DFT results

ordered Rb$_{0.5}$Cs$_{0.5}$MgF$_{3}$ [#123] by GGA-PBEsol → electron effective mass 0.45 m_e
ordered Hf$_{0.5}$Ti$_{0.5}$N [#160] by PET-OMAD-S (machine-learned potential) → shear modulus (Hill average) 74.01 GPa, Young's modulus (Hill average) 197.1 GPa, elastic constant C11 309.8 GPa, elastic constant C12 144.9 GPa, elastic constant C13 131.0 GPa, elastic constant C33 319.7 GPa
In$_{2}$B$_{2}$N$_{3}$Sb [#38] by rSCAN → computed band gap 0.0 eV
ordered Ge$_{0.5}$Si$_{0.5}$O$_{2}$ [#65] by GGA-PBE → bulk modulus 237 GPa
CuAu-I ordered In$_{0.5}$Ga$_{0.5}$As [#115] by DFT-LDA → bulk modulus 68 GPa
Zr3TiN2 [Pm], -1.2% biaxial strain in the (010) plane by GGA-PBEsol → density of states within about 0.4 eV of the Fermi level 0.541 states/eV per atom, energy relative to the unstrained cell 5.552 meV/atom, mean in-plane stress, positive in tension -4.973 GPa
ZnGeN$_{2}$ [#156] by revPBE → lowest optical phonon at the zone centre (negative if imaginary) 115.6 cm⁻¹
WCrO$_{6}$ [#35] by LAK → computed band gap 1.1 eV
ordered W$_{0.75}$Mo$_{0.25}$S$_{2}$ [#187], +1% uniaxial strain along [1-100] by GFN1-xTB (tight binding) → lowest optical phonon at the zone centre (negative if imaginary) 15.05 cm⁻¹
RuCoNiSi$_{6}$ [#156], -2% uniaxial strain along [1-100] by GGA-PBEsol → mean transverse strain 0.720 %
Zr$_{3}$NiSi$_{4}$ [#6], at 7.5 GPa by optB88-vdW → volume 16 Å³/atom
RuCo2PtAl4 [Cmmm] by GGA-PBEsol → density of states within about 0.2 eV of the Fermi level 0.364 states/eV per atom
RuCu$_{2}$ [#139] by DFT-LDA → volume 12 Å³/atom
CuGeO$_{2}$ [#36] by GGA-PBEsol (remark: doubtful: it relaxed to a cell whose proportions differ from the given one's by over 8%) → volume 12 Å³/atom
SbNbO$_{4}$ [#52] by HSE06@PBE → computed band gap 4.0 eV [measured: SbNbO4 (Pna21): band gap = 3.1 eV (powder)]
EuSnO$_{2}$Cl$_{2}$ [#99] by GGA-PBE (remark: doubtful) → density of states within about 0.2 eV of the Fermi level 0.519 states/eV per atom, spin polarisation near the Fermi level 66.72 %
L12 MnNi$_{3}$ [#221] by GGA-PBEsol (remark: without LO-TO splitting) → highest zone-center phonon 301 cm-1
AgOsCa2O6 [Fm-3m] by GGA-PBE → density 5.680 g/cm³, mean distance to the nearest neighbour 2.135 Å, lattice constant a 8.216 Å
InVO$_{4}$ [#65] by GGA-PBE → formation energy -1.9 eV/atom
CdAlGaS$_{4}$ [#3], -1% uniaxial strain along [100] by HSE06@PBE → computed smallest direct gap 3.425 eV
half-Heusler TiCoSb, +2.4% uniaxial strain along [110], other dimensions held by PBE0 → computed band gap 2.1 eV
Ge3Sn3N8 [Pm] by DFT-LDA → density 5.907 g/cm³, mean distance to the nearest neighbour 1.897 Å, lattice constant a 8.127 Å, lattice constant b 3.230 Å, lattice constant c 8.266 Å, β of the conventional cell 117.3 °
In$_{4}$Ga$_{2}$P$_{3}$As$_{3}$ [#8] by DFT-LDA → formation energy -0.2 eV/atom
Sb$_{2}$Te$_{3}$ [#62], -1.2% uniaxial strain along [001] by PBE+D3(BJ) (remark: doubtful) → hole mass (harmonic mean over directions) 0.720 m_e [measured: unstrained Sb2Te3 (trigonal, R-3m): hole mass = 0.34 m_e (density-of-states)]
NbMoN$_{2}$ [#187] by MS2 → density of states within about 0.2 eV of the Fermi level 0.467 states/eV per atom, mean Fermi velocity 4.666 10⁵ m/s
KLiBi2O6 [R3] by GGA-PBE (remark: doubtful: the gap is so narrow that the bands may be inverted) → electron effective mass 0.91 m_e
K2CaC2O6 [R-3m], -1% biaxial strain in the (0001) plane by DFT-LDA → electron effective mass 0.96 m_e
Hf$_{2}$TaTiO$_{8}$ [#25] by DFT-LDA → volume 10 Å³/atom
PbSnAs2 [R3m] by r2SCAN+D3(BJ) → hole mass (harmonic mean over directions) 0.391 m_e
ordered GeS$_{0.4}$Se$_{0.6}$ [#12] by GGA-PBEsol → formation energy -0.3 eV/atom
zincblende Si$_{0.5}$Ge$_{0.5}$ by optB88-vdW → bulk modulus 71 GPa
Ti$_{2}$CS$_{2}$ [#139] by PBE+D3(BJ) (remark: doubtful) → density of states within about 0.2 eV of the Fermi level 0.254 states/eV per atom